Calculated properties

r2SCAN with semicore states predicts that an O atom (bonded to 1 In and 2 Ga at 1.83 to 2.24 Å) in amorphous oxide with a metal composition of In:Ga:Zn = 2:3:1 (melt-quench model no. 5, without defects) (remark: such values missed their lab check; a learned potential made the glass) has a quadrupole coupling C_Q of ¹⁷O of 3.81 MHz.

LAK ΔSCF on r2SCAN geometries predicts that a Ga atom (with a share of the trapped electrons; neighbours O at 1.86, 1.90 and 1.98 Å; nearest metal Ga at 2.37 Å; 1.72 Å from the defect) at an O vacancy holding one H (charge -1; as H on metal; the missing O was bonded to 3 Ga; nearest metals Ga at 1.7 Å, Ga at 1.7 Å, Ga at 1.7 Å, Ga at 3.5 Å and Ga at 3.7 Å) in amorphous oxide with a metal composition of In:Ga:Zn = 1:4:1 (remark: not checked against measurements; a learned potential made the glass; metals trap two of the electrons, and in HSE06 such forms are almost never as stable as charge +1; without the cell's charged background, about 0.2 eV higher per unit of positive charge) has a core-level Ga 2p binding-energy shift (relative to its element's mean in the defect-free film) of -0.85 eV.

r2SCAN ΔSCF on r2SCAN+rVV10 geometries gives a surface Hf atom (bonded to 6 O, and to Co of the adsorbate; 1.1 Å below the adsorbate-free surface's top heavy atom) beside intact adsorbed CoCp(CO)2 on bare m-HfO2(-111) surface (surface concentration Γ = 0.76 nm⁻²) (remark: its lab check passed, but had no case like this; its calibration, in a metal, may not carry over; less sure, as electrons probably drifted into a level that the hole pulls down; less sure for a transition metal in a compound) a core-level Hf 4f7/2 binding energy (from the vacuum level of the adsorbate-free surface, calibrated to one measured line) of 21.57 eV.

HSE06 on r2SCAN+rVV10 geometries predicts that Hf_Ti at the 90° head-to-tail (101) DW in tetragonal PbTiO3 (DW area 89 Å² per defect, defect charge state 0, frac. coords. (0.5, 0.5, 0.5) in the nonpolar parent cell) (remark: not checked against measurements) has a binding energy to the wall (positive if they attract) of 0.163 eV and a size of its energy difference between the two domains of 0.003 eV.